Calculated properties

Formula, Space group, Method, Result
calcium diazenide (CaN₂), R3̄m, r2SCAN, cohesive energy 4.42 eV/atom
Cu3MgS8, C2/m, r2SCAN, cohesive energy 3.46 eV/atom; states at Fermi level 0.402 per eV per atom